Computed values

Calculations on intermetallic YHf2Ga4 (space group I4/mmm, #139) with DFT (r2SCAN) yield an electrons per atom (filled shells, Ga 4p) of 2.2 and a band centre from the Fermi level (filled shells, Ga 4p) of -2.92 eV.
Calculations on intermetallic YAuGa (space group Imm2, #44) with DFT (r2SCAN) yield an electrons per atom (filled shells, Y 4d) of 2.0, a band centre from the Fermi level (filled shells, Y 4d) of -2.74 eV, an electrons per atom (filled shells, Au 5d) of 9.5, a band centre from the Fermi level (filled shells, Au 5d) of -5.24 eV, an electrons per atom (filled shells, Ga 4s) of 1.2 and a band centre from the Fermi level (filled shells, Ga 4s) of -6.79 eV.